Calculated properties

## GeO6PbZr2 (P4/mmm)
SevenNet-l3i5 (machine-learned potential) results
lowest q = 0 optical phonon frequency ν_opt (minus sign if imaginary): -230.9 cm⁻¹

## B2Mg3Se6 (Pnnm)
MACE-MPA-0 (machine-learned potential) results
lowest q = 0 optical phonon frequency ν_opt (minus sign if imaginary): 48.42 cm⁻¹

## Ca2HN (P-3m1), -1% uniaxial strain along [0001]
PBEsol results
lowest q = 0 optical phonon frequency ν_opt (minus sign if imaginary): 183.6 cm⁻¹
average high-frequency dielectric constant: 5.654

## CaO6V2 (C2/m), at 6 GPa
PBE results
lowest q = 0 optical phonon frequency ν_opt (minus sign if imaginary): 149.8 cm⁻¹
average high-frequency dielectric constant: 5.367
isotropically averaged refractive index n(λ → ∞): 2.317

## Fe5Mo3 (Im-3m)
SevenNet-l3i5 (machine-learned potential) results
lowest q = 0 optical phonon frequency ν_opt (minus sign if imaginary): 79.25 cm⁻¹

## Mo2N3Ta (P-6m2)
PBEsol results
lowest q = 0 optical phonon frequency ν_opt (minus sign if imaginary): 90.47 cm⁻¹

## Sb2SiZn (P3m1)
PBEsol results
lowest q = 0 optical phonon frequency ν_opt (minus sign if imaginary): 37.26 cm⁻¹

## VNbCN (P3m1)
PET-OMat-S (machine-learned potential) results
lowest q = 0 optical phonon frequency ν_opt (minus sign if imaginary): 187.4 cm⁻¹